DFT results

SmMoO3 (samarium molybdenum oxide) (space group R-3) by Boltzmann equation in r²SCAN+U => wave-like tunneling fraction of the lattice thermal conductivity at 300 K from the Boltzmann transport equation with r2SCAN+U 4.00 %, mean fractional phonon linewidth ⟨Γ/ω⟩ at T = 300 K from r²SCAN+U 2.0 %